Sr4AsSbBr2 (space group P2/m, No. 10)
functional: PBEsol
remark: doubtful
direction-averaged optical dielectric constant: 6.508
isotropically averaged refractive index n(λ → ∞): 2.551

RbCaIrH6 (space group F-43m)
functional: PBEsol
mean atomic volume: 13 A^3/atom

Mg2La2Pd (space group I4/mmm, No. 139), ε_biax = -1.5% in the (001) plane
functional: r2SCAN
lattice parameter along the a axis: 3.599 angstrom
lattice constant c: 20.86 angstrom
density: 5.321 g/cc
average distance from each atom to its closest neighbor: 3.106 angstrom
smallest first-neighbour distance of palladium: 3.123 angstrom
maximum first-shell bond length around palladium: 3.123 angstrom

MgZr3Pt2CuAl2 (space group Amm2, No. 38)
functional: PBEsol
N(E) within ~0.2 eV of E_F: 0.409 states/eV per atom
G_VRH: 64.35 GPa
Hill Young's modulus E_H: 167.7 GPa
Poisson's ratio (Voigt–Reuss–Hill average): 0.303
v_L (polycrystal): 5.167 km s⁻¹
isotropic aggregate V_S: 2.747 km s⁻¹